- monoclinic Ni3Ta: r²SCAN reflectance (450 nm) 58 %, reflectance (550 nm) 56 %, reflectance (633 nm) 56 %, reflectance (650 nm) 56 %
- Sc2Y7La (space group Immm): r²SCAN nearest neighbours (Y–Sc) 3.17 Å, nearest neighbours (La–Y) 3.39 Å, nearest neighbours (Y–Y) 3.51 Å